hybrid DFT (HSE06) gives N on O's site next to Si on Al's site in rhombohedral LaAlO3 (R-3c) (remark: N_O–Si_Al(+5) may not be converged) an Eb (EF at the VBM, energy released on pairing) of -0.22 eV.

DFT (r2SCAN) predicts that In on Si's site next to Sn on Si's site in diamond cubic Si (Fd-3m) has an Eb ((In_Si-Sn_Si)′ formed from In_Si′ + Sn_Si^×, energy released on pairing) of -0.12 eV.

hybrid DFT (HSE06) gives the Ca_Zr–N_O pair in monoclinic zirconium dioxide (remark: the host may rearrange around Ca_Zr–N_O(0)) an Eb ((Ca_Zr-N_O)^× formed from Ca_Zr′′ + N_O^••, energy released on pairing) of 1.26 eV.

hybrid DFT (HSE06) gives the As_C–Ge_C pair in C (carbon) (Fd-3m) an Eb ((As_C-Ge_C)^• formed from As_C^• + Ge_C^×, energy released on pairing) of -2.15 eV.

hybrid DFT (HSE06) predicts that the Cl_O–Hf_Al pair in corundum (aluminum oxide) (remark: the host may rearrange around Cl_O–Hf_Al(-3); some electrons of Cl_O–Hf_Al(-3) may be the host's own; a lower state of Cl_O–Hf_Al(-3) may be missing; the host may rearrange around Cl_O(-1); some electrons of Hf_Al(-2) may be the host's own) has an Eb ((Cl_O-Hf_Al)′′′ formed from Cl_O′ + Hf_Al′′, energy released on pairing) of 1.73 eV.